{"compound": "hexagonal magnesium tantalum oxide Mg4Ta2O9", "space_group": "P63/m", "method": "r²SCAN50", "calculated band gap Eg [eV]": 9.4}
{"compound": "trigonal Mg2SiO4 (magnesium orthosilicate)", "space_group": "P-3m1", "system": "uniaxial strain ∥ [1-100]: -2.4%", "method": "HSE12", "calculated band gap Eg [eV]": 7.3, "experiment": "unstrained Mg2SiO4 (forsterite, Pnma): band gap = 8.4 eV (single crystal)"}
{"compound": "Ta5Cr", "space_group": "C2/m", "system": "-2% uniaxial strain along [001]", "method": "hybrid DFT (HSE06)", "calculated band gap Eg [eV]": 0.0}
{"compound": "orthorhombic Y4PSb3", "space_group": "Cmmm", "method": "SCAN", "calculated band gap Eg [eV]": 0.0}
{"compound": "CsRbInGaO4", "space_group": "I-4", "method": "DFT (PBEsol)", "calculated band gap Eg [eV]": 2.3}
{"compound": "rhombohedral LiLaSTe", "space_group": "R-3m", "system": "(10-10)-plane biaxial strain: -0.75%", "method": "HSE12s", "calculated band gap Eg [eV]": 2.8}
{"compound": "orthorhombic barium calcium oxide Ba3Ca4O7", "space_group": "Immm", "method": "TASK", "calculated band gap Eg [eV]": 3.7}
{"compound": "tetragonal calcium gallium oxide Ca3Ga2O6", "space_group": "I4/mmm", "system": "at a pressure of 6 GPa", "method": "GW (G0W0@PBEsol)", "calculated band gap Eg [eV]": 3.6}